DFT results

| compound | space group | theory | result |
|---|---|---|---|
| AuGa<sub>4</sub>PtSr<sub>2</sub> | Amm2 | r²SCAN | ρ × λ (worst axis) 21.8 ×10⁻¹⁶ Ω m² |
| HfIr<sub>2</sub>Si | Cmcm | r²SCAN | ρ × λ (worst axis) 26.3 ×10⁻¹⁶ Ω m² |
| In<sub>2</sub>NiSn<sub>4</sub>Sr<sub>2</sub> | I4/mmm | r²SCAN | ρ × λ (worst axis) 25.1 ×10⁻¹⁶ Ω m² |
| La2Pd2Cu | C2/m | r²SCAN | ρ × λ (worst axis) 34.5 ×10⁻¹⁶ Ω m² |
| YScBiTe | R3m | r2SCAN+rVV10 | ρ × λ (worst axis) 68.9 ×10⁻¹⁶ Ω m²; charge-current spin polarization P<sub>j</sub> -12 % |
| Cu<sub>5</sub>Pd<sub>6</sub>Si | Cmmm | r²SCAN | ρ × λ (worst axis) 20.7 ×10⁻¹⁶ Ω m² |
| CuPtSe4 | C2/m | r2SCAN+rVV10 | ρ × λ (worst axis) 31.6 ×10⁻¹⁶ Ω m² |
| Ba<sub>4</sub>BiP<sub>2</sub> | I-42d | r2SCAN+rVV10 | ρ × λ (worst axis) 51.8 ×10⁻¹⁶ Ω m²; charge-current spin polarization P<sub>j</sub> -3 % |
| Ti6Sb2N | P-3m1 | r²SCAN | ρ × λ (worst axis) 17.4 ×10⁻¹⁶ Ω m²; charge-current spin polarization P<sub>j</sub> 2 % |
| Ga<sub>2</sub>Sn<sub>5</sub>Sr<sub>5</sub> | C2/m | r²SCAN | ρ × λ (worst axis) 150 ×10⁻¹⁶ Ω m² |
| BaMo2(PO4)3 | R-3c | r2SCAN+U | ρ × λ (worst axis) 325 ×10⁻¹⁶ Ω m²; charge-current spin polarization P<sub>j</sub> 100 % |
| Ni<sub>25</sub>Si<sub>9</sub> | P-3 | r²SCAN | ρ × λ (worst axis) 25.2 ×10⁻¹⁶ Ω m² |
| AgAlBa | P2<sub>1</sub>/c | r²SCAN | ρ × λ (worst axis) 48.4 ×10⁻¹⁶ Ω m² |
| Ag<sub>3</sub>AuSn<sub>6</sub> | P2<sub>1</sub>/c | r²SCAN | ρ × λ (worst axis) 17.8 ×10⁻¹⁶ Ω m² |
| NiPZr<sub>4</sub> | P4/mcc | r²SCAN | ρ × λ (worst axis) 20.2 ×10⁻¹⁶ Ω m² |
| CuGeLa | P6<sub>3</sub>/mmc | r²SCAN | ρ × λ (worst axis) 151 ×10⁻¹⁶ Ω m² |